Ag3PSe4 (Pmn21) was studied in r2SCAN+rVV10, where its density equals 5.86 g/cm³, its energy above competing phases equals 15 meV/atom and its cohesive energy equals 3.12 eV/atom.